Calculated properties

rev-vdW-DF2 predicts that direct dissociation of CN* to adsorbed C and adsorbed N over Ru(0001) (remark: this method missed its lab check; the barrier may be too low, as DFT didn't follow the whole path) has an activation energy from the adsorbed reactant of 1.36 eV.

RPBE//rev-vdW-DF2 predicts that the reaction NH2* → NH* + H* on Mo(110) precovered with 12.5 NH per nm² (1.12 nm² cell) (remark: the barrier may be too high, as the path starts above the reactants' lowest state) has an activation energy from the adsorbed reactant of 1.17 eV and a ΔE_TS relative to the clean surface (gas-phase reference for both) of 1.36 eV.

rev-vdW-DF2 gives RhCl(PF3)(a) → RhCl(a) + PF3(a) on the rhodium (111) surface (remark: this method missed its lab check) an activation energy from the adsorbed reactant of 0.46 eV.

r2SCAN+rVV10//rev-vdW-DF2 predicts that the reaction OH* → H* + O* on Al/Rh-terminated RhAl(110) (remark: the same calculation in rev-vdW-DF2 missed its lab check) has an activation energy from the adsorbed reactant of 0.89 eV.